Calculated properties

With r2SCAN+rVV10, we obtain for BaPtBiSb (Cmcm) an absorptive part of the interband relative permittivity at 0.5 eV of 41, an absorptive part of the interband relative permittivity at 0.75 eV of 32, an absorptive part of the interband relative permittivity at 1 eV of 21, an absorptive part of the interband relative permittivity at 1.25 eV of 17, an absorptive part of the interband relative permittivity at 1.5 eV of 16 and an absorptive part of the interband relative permittivity at 2 eV of 17.